PET-MAD, by classical dynamics run on skutterudite nickel triphosphide, temperature: 1200 finished: mean CLTE, 300 K to 1200 K (MD, universal potential) = 11.1 ppm/°C
r2SCAN run on ordered Zr3Ge0.5Si0.5 (space group P-4), (211) facet finished: surface energy = 1.9 J/m^2
r2SCAN run on Ba3IrO6 (space group R-3c) finished: theoretical density = 6.54 g/cm³, E_hull (compound itself excluded from the hull) = -10 meV per atom, cohesive energy per atom = 5.26 eV/atom
PBEsol, harmonic run on perovskite calcium titanate (space group Pnma) finished: lowest zone-centre optic phonon wavenumber calculated with PBEsol (negative when imaginary) = 33 cm-1, highest zone-centre vibrational frequency in PBEsol neglecting LO–TO splitting = 798 cm-1, lowest phonon frequency at cell-doubling q-points (PBEsol, negative if imaginary) = 62 cm-1, PBEsol frequency of the most unstable phonon mode (negative, or 0 if no mode is unstable) = 0 cm-1, maximum phonon frequency (PBEsol) = 799 cm-1, ⟨ωph⟩ from PBEsol = 338 cm-1
r2SCAN run on NaPt8Si6 (space group P4/mmm) finished: theoretical density = 11.49 g/cm³, cohesive energy per atom = 5.64 eV/atom, total density of states (TDOS) at EF = 0.243 per eV per atom
HSE06 run on Y3InS6 (space group Ia-3) finished: calculated band gap Eg = 1.9 eV
r2SCAN+U run on Ni2Al2O2(AsO3)(AsO4) (space group P21/m) finished: G = 68 GPa, Young's modulus (Y) = 175 GPa
r2SCAN run on Y2Zn4HfO4S5 (space group P-4m2) finished: theoretical density = 5.24 g/cm³, E_hull (compound itself excluded from the hull) = 74 meV per atom, cohesive energy per atom = 5.14 eV/atom
the study of doping limits (r2SCAN, against HSE06's band edges) run on LaAuO2 (space group R-3m) finished: n-type doping limit below the conduction band minimum = 1.24 eV
r2SCAN run on epsilon-Cu3Sn (space group Cmcm), (010) surface finished: r²SCAN adsorption energy of S = -1.17 eV
r2SCAN run on BaAgCuSiSe4 (space group I-4) finished: average volume per atom = 25 Å³/atom
r2SCAN run on CsHf24Sb20Te8 (space group P-6m2) finished: average volume per atom = 29 Å³/atom